Simulation summary

| formula | method | remark | adsorption energy referenced to the isolated gas-phase atom (negative if bound) [eV] |
|---|---|---|---|
| single Os atom adsorbed on Mo(110) | RPBE | the same calculation in r2SCAN+rVV10 missed its lab check on metal adatoms | -6.781 |
| a single Pt adatom on diamond(111), with one H on each top C atom | rev-vdW-DF2 | the same calculation in r2SCAN+rVV10 missed its lab check on metal adatoms; it has partly or wholly broken a bond of the surface | -2.661 |
| In/Ge(100)-p(2×2) (single adatom, clean surface with buckled dimers) | DFT-PBEsol | the same calculation in r2SCAN+rVV10 missed its lab check on metal adatoms | -2.581 |
| a single Ni adatom on bare RuO2(110) | RPBE | the same calculation in r2SCAN+rVV10 missed its lab check on metal adatoms; the slab's magnetism may be an artefact | -2.631 |
| single V adatom on clean InP(110) | DFT-PBEsol | the same calculation in r2SCAN+rVV10 missed its lab check on metal adatoms; the adatom is metastable, as it's lower once it enters or rearranges the surface; it lies within the top layers, so is no ordinary adatom; functionals disagree on its spin | -3.768 |
| single S atom adsorbed on Mg(0001) | RPBE | not checked against measurements | -4.926 |
| single Co adatom on the Co/Cu(100) surface alloy with 25% Co in the top layer | r2SCAN+rVV10 | this method missed its lab check on metal adatoms; the added element's arrangement is assumed | -3.556 |
| one adsorbed Ta atom on a (110)-oriented W substrate compressed by 1.5% along both in-plane directions | RPBE | the same calculation in r2SCAN+rVV10 missed its lab check on metal adatoms | -6.686 |